{"formula": "pristine W(110)", "case": "reaction HfCl4 → HfCl3* + Cl* at a full inhibitor layer of 1,3-diisopropylimidazol-2-ylidene (bound by IiPr → C9H15N2* + ½ H2; 1.3 per nm²), cell footprint 1.48 nm²", "xc": "r2SCAN+rVV10", "Bader atomic charge of the W atom taking part in the reaction, at the transition state [e]": 0.02, "Bader atomic charge of the Hf atom taking part in the reaction, at the transition state [e]": 1.84, "Bader atomic charge of the Cl atom taking part in the reaction, at the transition state [e]": -0.68}